{"compound": "ferroelectric Pca2_1 Hf0.5Zr0.5O2(001) film sandwiched between Ti-terminated TiN(111) electrodes under short-circuit conditions", "system": "8 cation planes thick, ordered alloy, rock-salt TiN strained to fit the film, abrupt single-domain model, polarization counted from cubic fluorite, with 1/2 O removed and 1/2 N added for each outermost cation at its top interface, polarized away from the top interface", "method": "PBEsol on r²SCAN+rVV10 geometries", "remark": "not checked against measurements; the film became distorted at an interface; the reference film became distorted at an interface; includes any change in the interface's reconstruction", "energy change from the stoichiometric interface (relative to O2 and N2 at 0 K, uncorrected) [eV per O replaced]": 1.88}
{"compound": "a shorted capacitor of polar (Pca21) HfO2 (001) between Ti-ended TiN(111) electrodes", "system": "8 cation planes thick, rock-salt TiN strained to fit the film, abrupt single-domain model, polarization counted from cubic fluorite, with 1/2 O removed and 1/2 F added for each outermost cation at its top interface, polarized toward the top interface", "method": "spin-polarized r²SCAN+rVV10 on geometries relaxed without spin", "remark": "not checked against measurements; includes any change in the interface's reconstruction", "energy change from the stoichiometric interface (relative to O2 and F2 at 0 K, uncorrected) [eV per O replaced]": 0.58}
{"compound": "Pca2_1 Hf0.5Zr0.5O2(001) ferroelectric capacitor with Si-terminated CoSi2(001) electrodes under short-circuit boundary conditions", "system": "8 cation planes thick, ordered alloy, fluorite-type CoSi2 strained to fit the film, abrupt single-domain model, polarization counted from cubic fluorite, with 1/2 O removed and 1/2 N added for each outermost cation at its top interface, polarized away from the top interface", "method": "LDA on r²SCAN+rVV10 geometries", "remark": "not checked against measurements; the electrode is strained by up to 5.1%; includes any change in the interface's reconstruction", "energy change from the stoichiometric interface (relative to O2 and N2 at 0 K, uncorrected) [eV per O replaced]": 3.08}